Calculated properties

DFT (r2SCAN) run on Hf2AsP in P63/mmc finished: unscreened plasma energy ħω_pl = 3.1 eV, root mean square electron velocity on the Fermi surface = 0.57 ×10⁶ m/s, total density of states at E_F (spin up + spin down) = 0.22 per eV per atom, λ = 0.18, transport e-ph coupling strength (λ_tr) = 0.21, phonon energy at which the cumulative transport electron-phonon coupling reaches half its total = 14 meV